r²SCAN+rVV10 predicts that RbBC8 (space group Ama2) has a theoretical density of 2.29 g/cc, a decomposition energy (negative if stable) of 9 meV atom⁻¹ and a cohesive energy of 6.98 eV atom⁻¹.
r2SCAN gives AgTaS3 (space group Cc) a theoretical density of 5.89 g/cc, a decomposition energy (negative if stable) of -10 meV atom⁻¹ and a cohesive energy of 4.72 eV atom⁻¹. Experiment gives AgTaS3 (phase not stated) a density of 6.82 g/cm³ (orthorhombic, layered).
r²SCAN+U predicts that triclinic MgFe2(CO3)4 (space group P-1) has a theoretical density of 3.30 g/cc.
r²SCAN+rVV10 predicts that orthorhombic zinc beryllium sulfide (ZnBeS2) (space group Pmn2_1) has a theoretical density of 3.44 g/cc and a cohesive energy of 4.01 eV atom⁻¹.
r²SCAN+rVV10 gives rhombohedral aluminum niobium vanadium telluride (Al2Nb8V5Te24) (space group R-3m) a theoretical density of 6.59 g/cc, a cohesive energy of 4.28 eV atom⁻¹ and a Fermi-level density of states of 0.40 per eV per atom.
r²SCAN+U gives orthorhombic barium calcium cobalt oxide (BaCaCo4O7) (space group Pna2_1) a theoretical density of 4.93 g/cc and a decomposition energy (negative if stable) of 14 meV atom⁻¹.
r²SCAN+U predicts that trigonal cadmium nickel oxide (Cd2NiO3) (space group P-3m1) has a theoretical density of 7.87 g/cc and a decomposition energy (negative if stable) of 59 meV atom⁻¹.
r2SCAN gives triclinic barium hafnium tungsten oxide (BaHfWO6) (space group P-1) a theoretical density of 7.18 g/cc, a decomposition energy (negative if stable) of 173 meV atom⁻¹ and a cohesive energy of 6.72 eV atom⁻¹.
r2SCAN gives orthorhombic Ba2PtSiO6 (space group P2_12_12_1) a theoretical density of 6.57 g/cc, a decomposition energy (negative if stable) of 35 meV atom⁻¹ and a cohesive energy of 5.60 eV atom⁻¹.
r²SCAN+rVV10 predicts that orthorhombic Zn2SnSiN4 (space group Pmn2_1) has a theoretical density of 5.95 g/cc, a decomposition energy (negative if stable) of 19 meV atom⁻¹ and a cohesive energy of 4.42 eV atom⁻¹.
r²SCAN+rVV10 gives monoclinic MnSi2Bi (space group P2/m) a theoretical density of 7.72 g/cc, a decomposition energy (negative if stable) of 78 meV atom⁻¹, a cohesive energy of 4.04 eV atom⁻¹ and a Fermi-level density of states of 0.24 per eV per atom.
r²SCAN+U gives rhombohedral copper iron scandium oxide (Cu2FeSc3O7) (space group R3m) a theoretical density of 4.48 g/cc and a decomposition energy (negative if stable) of 24 meV atom⁻¹.
PBEsol gives hexagonal iron boride (Fe7B3) (space group P6_3mc) a theoretical density of 7.80 g/cc, a decomposition energy (negative if stable) of 56 meV atom⁻¹ and a Fermi-level density of states of 0.74 per eV per atom.
r2SCAN predicts that orthorhombic calcium silver tungsten sulfide (CaAg2WS4) (space group Pca2_1) has a theoretical density of 5.49 g/cc, a decomposition energy (negative if stable) of 43 meV atom⁻¹ and a cohesive energy of 4.41 eV atom⁻¹.
r2SCAN predicts that tetragonal intermetallic ZrRh2Pt5Al4 (space group I4/mmm) has a theoretical density of 13.07 g/cc, a decomposition energy (negative if stable) of 27 meV atom⁻¹, a cohesive energy of 6.05 eV atom⁻¹ and a Fermi-level density of states of 0.13 per eV per atom.
r2SCAN gives tetragonal intermetallic Ni2Pd2PtAg (space group P4/mmm) a theoretical density of 12.51 g/cc, a cohesive energy of 4.39 eV atom⁻¹ and a Fermi-level density of states of 0.86 per eV per atom.
r2SCAN predicts that monoclinic Ba3CS (space group C2/m) has a theoretical density of 3.74 g/cc, a decomposition energy (negative if stable) of 18 meV atom⁻¹, a cohesive energy of 4.33 eV atom⁻¹ and a Fermi-level density of states of 0.32 per eV per atom.
r²SCAN+rVV10 predicts that trigonal scandium titanium antimonide (ScTi3Sb4) (space group P-3m1) has a theoretical density of 6.20 g/cc, a decomposition energy (negative if stable) of 2 meV atom⁻¹, a cohesive energy of 4.48 eV atom⁻¹ and a Fermi-level density of states of 0.61 per eV per atom.
r²SCAN+rVV10 predicts that monoclinic Ni2Zr(CN2)N2 (space group C2/m) has a theoretical density of 5.06 g/cc, a decomposition energy (negative if stable) of 353 meV atom⁻¹ and a cohesive energy of 5.58 eV atom⁻¹.
r2SCAN gives hexagonal aluminum fluoride (space group P6_322) a theoretical density of 3.59 g/cc and a cohesive energy of 5.38 eV atom⁻¹. When AlF3 (R-3c) is measured, the cohesive energy is 5.35 eV per atom (heats of formation). When AlF3 (trigonal, R-3c) is measured, the density is 3.1 g/cm³.
r2SCAN predicts that rhombohedral NaSb2Si2O6N (space group R32) has a theoretical density of 3.96 g/cc, a decomposition energy (negative if stable) of 142 meV atom⁻¹ and a cohesive energy of 5.04 eV atom⁻¹.
r2SCAN gives ZrFeAl4 (space group Cmme) a theoretical density of 4.53 g/cc, a decomposition energy (negative if stable) of 47 meV atom⁻¹, a cohesive energy of 4.53 eV atom⁻¹ and a Fermi-level density of states of 0.42 per eV per atom.
r²SCAN+rVV10 gives orthorhombic cobalt manganese selenide (CoMnSe3) (space group Pmn2_1) a theoretical density of 6.02 g/cc, a decomposition energy (negative if stable) of 117 meV atom⁻¹, a cohesive energy of 3.78 eV atom⁻¹ and a Fermi-level density of states of 0.28 per eV per atom.
r2SCAN predicts that BaSb2O6 (space group P-31m) has a theoretical density of 5.56 g/cc, a decomposition energy (negative if stable) of -155 meV atom⁻¹ and a cohesive energy of 4.76 eV atom⁻¹.
r2SCAN gives monoclinic intermetallic Sc2Ta3Ir5 (space group P2/m) a theoretical density of 16.36 g/cc, a decomposition energy (negative if stable) of 58 meV atom⁻¹, a cohesive energy of 7.54 eV atom⁻¹ and a Fermi-level density of states of 0.45 per eV per atom.
r2SCAN gives tetragonal intermetallic Co2Ga3 (space group P4) a theoretical density of 7.87 g/cc, a decomposition energy (negative if stable) of 127 meV atom⁻¹, a cohesive energy of 3.67 eV atom⁻¹ and a Fermi-level density of states of 0.47 per eV per atom.
r2SCAN predicts that U2ReIr3 (space group P63/mmc) has a theoretical density of 19.11 g/cc, a decomposition energy (negative if stable) of 69 meV atom⁻¹, a cohesive energy of 7.15 eV atom⁻¹ and a Fermi-level density of states of 0.63 per eV per atom.
r²SCAN+rVV10 gives Al2HfS5 (space group P63mc) a theoretical density of 3.95 g/cc, a decomposition energy (negative if stable) of 22 meV atom⁻¹ and a cohesive energy of 5.14 eV atom⁻¹.
r2SCAN gives monoclinic silver titanium niobium oxide (AgTiNbO5) (space group C2/m) a theoretical density of 4.88 g/cc, a decomposition energy (negative if stable) of 33 meV atom⁻¹ and a cohesive energy of 6.05 eV atom⁻¹.
r2SCAN gives TiNb5Mn9Sn5 (space group I-4) a theoretical density of 7.95 g/cc, a decomposition energy (negative if stable) of 37 meV atom⁻¹, a cohesive energy of 4.23 eV atom⁻¹ and a Fermi-level density of states of 0.52 per eV per atom.
r2SCAN gives hexagonal intermetallic Cu3Sn2 (space group P-6m2) a theoretical density of 8.27 g/cc, a cohesive energy of 3.51 eV atom⁻¹ and a Fermi-level density of states of 0.334 per eV per atom.
r2SCAN gives monoclinic lanthanum zinc oxide (LaZnO2) (space group P2_1/m) a theoretical density of 6.71 g/cc, a decomposition energy (negative if stable) of 73 meV atom⁻¹, a cohesive energy of 5.41 eV atom⁻¹ and a Fermi-level density of states of 0.02 per eV per atom.